{"compound": "WSiC2", "space_group": "P63mc", "system": "neutral Si vacancy, 32-atom cell, from the pure elements", "method": "SevenNet-l3i5 (machine-learned potential)", "defect formation energy [eV]": 4.43}